Simulation summary

Within optB88-vdW, MoO₁₀VW₂ (No. 8) (remark: doubtful: it includes the strain energy of another functional's geometry) is found to have a mixing enthalpy with respect to Amm2 MoWO₅ and Amm2 VWO₅ of -16.20 meV atom⁻¹.